Calculated properties

## α-quartz SiO2(0001) with a geminal silanol surface concentration of 9.7 × 10¹⁴ cm⁻², S atom (bonded to O of the surface; accepting an H bond from O) of adsorbed atomic S, coverage 0.70 × 10¹⁴ cm⁻²
r2SCAN ΔSCF on r2SCAN+rVV10 geometries results
remark: its lab check passed, but had no case like this; at best metastable, as a reacted form is lower
S 2p3/2 core-level binding energy (CLBE, from the surface's pre-adsorption vacuum level, aligned to one measured peak): 168.04 eV